Calculated properties

[rSCAN] gamma-zirconium monohydride, (001) biaxial strain, ε∥ = +1.6%, ε⊥ = 0 (remark: doubtful): density of states within about 0.2 eV of the Fermi energy = 0.450 states/eV per atom, average Fermi velocity = 3.363 10⁵ m/s